Calculated properties

1. isolated slab with 8 metal-atom layers built from bulk P21/c Hf0.5Zr0.5O2 in the (111) orientation, Hf/Zr alternating plane by plane, lateral cell relaxed, areas of the unrelaxed cut, unpassivated: r²SCAN+rVV10 (remark: not checked against measurements) average M–O_2c bond length at the higher-vacuum-level surface 1.99 angstrom, average Bader charge of O bonded to 2 cations at the surface with the higher vacuum level -1.26 e, average M–O_3c bond length at the higher-vacuum-level surface 2.14 angstrom, average Bader charge of O bonded to 3 cations at the surface with the higher vacuum level -1.33 e, average M–O_4c bond length at the higher-vacuum-level surface 2.20 angstrom, average Bader charge of O bonded to 4 cations at the surface with the higher vacuum level -1.34 e
2. Pca2_1 ZrO2 (111) slab in vacuum (3 cation layers), polar direction c, 46 Å² surface cell with 1 H⁺ attached to the negative face and 1 OH⁻ to the positive face: r²SCAN+rVV10 (remark: not checked against measurements) average bond length d_avg of O coordinated to 2 metal atoms at the surface with positive polarization charge 2.03 angstrom, average q_Bader of O bound to 2 cations (P+ face) -1.28 e, average bond length d_avg of O coordinated to 3 metal atoms at the surface with positive polarization charge 2.18 angstrom, average q_Bader of O bound to 3 cations (P+ face) -1.33 e, average bond length d_avg of O coordinated to 4 metal atoms at the surface with positive polarization charge 2.20 angstrom, average q_Bader of O bound to 4 cations (P+ face) -1.35 e